1. Mo(Be) Σ3 (111)/[1$\bar{1}$0] symmetric tilt grain boundary, bcc Mo host with Be at the boundary, substituting on the most compressed Mo site, one solute atom per 0.69 nm²: r²SCAN (remark: this method missed its lab check) E$_{seg}$ vs. substitutional solute in bulk Mo (E$_{seg}$ < 0: segregation favored) -1.10 eV
2. Mn at the coincidence interface of Mo(110) with N-terminated wurtzite AlN(000-1), substituting on the most open Mo site, one solute atom per 0.84 nm², matched at 6:5 surface cells, rotated by 19.5°, AlN strained by 1.4% and -0.6%: r²SCAN (remark: not checked against measurements; an idealized interface, with no sites tried inside the AlN) E$_{seg}$ vs. substitutional solute in bulk Mo (E$_{seg}$ < 0: segregation favored) 0.04 eV